First-principles data

We ran HSE06 (partly with r2SCAN force constants) + T-matrix and Boltzmann transport on a substitutional gallium impurity at the silicon site (GaSi) in 4H-SiC (4H phase, 1×10²⁰ cm⁻³ defects on Si h sites, charge state -1, without free-carrier scattering, orientationally averaged) (remark: the same calculation in r2SCAN missed its lab check on dopants that give free carriers; the defect's scattering is probably a little low; from a small supercell, whose images affect the defect strongly) and found that its lattice thermal conductivity at 300 K (free paths limited by boundaries to 20 nm) is 26.4 W/(m K), its lattice thermal conductivity at 300 K (free paths limited by boundaries to 100 nm) is 58.0 W/(m K) and its lattice thermal conductivity at 300 K (free paths limited by boundaries to 1000 nm) is 107 W/(m K).